DFT results

formula & symmetry & case & theory & remark & result \\
\hline
monoclinic Sc$_{2}$FeZnC & C2/m & - & GAM & - & density of states within about 0.4 eV of the Fermi level 0.448 states/eV per atom \\
trigonal La$_{3}$RhPt$_{2}$Sn$_{3}$ & P31m & neutral Sn monovacancy, 27-atom supercell & GGA-PBEsol & - & density of states within about 0.4 eV of the Fermi level 0.522 states/eV per atom \\
tetragonal ordered Hf$_{0.875}$Ti$_{0.125}$C & P4/mmm & - & rev-vdW-DF2 & - & density of states within about 0.4 eV of the Fermi level 0.141 states/eV per atom \\
hexagonal Ti$_{2}$Ir$_{3}$Rh$_{3}$ & P$\bar{6}$m2 & neutral Ti monovacancy (site 1 of 2), 24-atom supercell & GGA-PBEsol & - & density of states within about 0.4 eV of the Fermi level 0.845 states/eV per atom \\
rhombohedral Pd$_{5}$In & R32 & Zn-on-Pd substitution (next to 2 In and 10 Pd), 1/20 substitution & r2SCAN+rVV10 & doubtful & density of states within about 0.4 eV of the Fermi level 0.617 states/eV per atom \\
MgCu2 & P63/mmc & - & LDA & - & density of states within about 0.4 eV of the Fermi level 0.358 states/eV per atom \\
rhombohedral LaAgAl$_{4}$Ge$_{2}$ & R$\bar{3}$m & neutral Ge on the Al site (4-fold site), 32-atom supercell & r²SCAN & - & density of states within about 0.4 eV of the Fermi level 0.276 states/eV per atom \\
TiCu2Al & Fm-3m & - & PBEsol+SOC & - & density of states within about 0.4 eV of the Fermi level 0.461 states/eV per atom \\
Mg6AlO8 & Fm-3m & - & HISS & - & density of states within about 0.4 eV of the Fermi level 0.450 states/eV per atom \\
monoclinic Na$_{2}$MnSnO$_{4}$ & P2/m & neutral Mn monovacancy, 32-atom supercell & r²SCAN & - & density of states within about 0.4 eV of the Fermi level 0.041 states/eV per atom; spin polarisation near the Fermi level 95.41 %; net spin moment of the cell 13 μB; largest spin moment on one atom 4.322 μB \\
monoclinic Y$_{6}$SiAs$_{2}$Se$_{3}$ & C2/m & neutral Se on the As site, 36-atom supercell & r2SCAN+SOC & - & density of states within about 0.4 eV of the Fermi level 0.291 states/eV per atom \\
monoclinic Sc$_{6}$PtSe$_{5}$ & C2/m & neutral Se monovacancy (site 1 of 3), 36-atom supercell & HLE17 & - & density of states within about 0.4 eV of the Fermi level 0.689 states/eV per atom \\